Calculated properties

DFT (PBEsol) run on K2AuBr3Cl (space group Amm2) (remark: doubtful: a missing or small moment may come from starting with too little spin, or none) finished: D(E) averaged from about 0.4 eV below to about 0.4 eV above EF = 0.294 states/eV per atom
DFT (PBEsol) run on Y4RuCo (space group I422) finished: D(E) averaged from about 0.4 eV below to about 0.4 eV above EF = 1.048 states/eV per atom